DFT results

crystal & space group & theory & remark & Mo2P3–Mo2As3 mixing energy (P-6m2 endmembers as reference) [meV atom⁻¹] \\
\hline
Mo2As2P & Imm2 & DFT (LDA) & doubtful: it includes the strain energy of another functional's geometry & 32.19 \\